{"compound": "Cu", "space_group": "Fm3̄m", "system": "Al impurity on the (100) surface, unreconstructed, with the step along [011], on the vicinal (9 -1 1) surface with terraces 11.4 Å wide, one Al per 7.6 Å of step, with Al as an adatom on the terrace", "method": "DFT (PBEsol)", "remark": "converged only to about 0.04 eV", "ΔΦ relative to the clean surface [eV]": -0.12}
{"compound": "Ag", "space_group": "Fm3̄m", "system": "Cl adatom on the (111) surface, unreconstructed, with the B step (close-packed, with a triangular microfacet), on the vicinal (332) surface with terraces 13.2 Å wide, one Cl per 8.6 Å of step, with Cl at the step, bonded to 2 Ag of the step's edge", "method": "DFT (PBEsol)", "remark": "converged only to about 0.04 eV", "ΔΦ relative to the clean surface [eV]": 0.51}